Computed values

Y2Pd4Zn5 (No. 69)
functional: r2SCAN
density of electronic states at εF: 0.48 per eV per atom

KCd4SbP2 (No. 166)
functional: r2SCAN+rVV10
principal EFG component Vzz at the K site: -0.70 ×10²¹ V/m²
quadrupole asymmetry parameter for potassium: 0.00
K quadrupolar coupling magnitude: 1.03 MHz
position of the highest-frequency peak in the potassium NQR spectrum: 0.514 MHz
principal EFG component Vzz at the Sb site: 4.80 ×10²¹ V/m²
quadrupole asymmetry parameter for antimony: 0.00

SrLa2Sn2 (No. 127)
functional: r2SCAN
ratio of absorption cross-section to particle volume for a small sphere suspended in water at wavelengths of 400 to 700 nm: 16 μm²/μm³
ratio of absorption cross-section to particle volume for a small sphere suspended in water at wavelengths of 700 to 1350 nm: 4.7 μm²/μm³

MgZrSe3 (No. 11)
functional: r2SCAN+rVV10
DOS effective mass md* of the conduction band: 1.6 m0
Nc at room temperature: 5.2e+19 cm⁻³
energy difference between the first and second conduction bands: 0.35 eV
effective mass of holes: 0.51 m0
m*_DOS,h: 0.67 m0
effective density of states in the valence band at room temperature: 1.4e+19 cm⁻³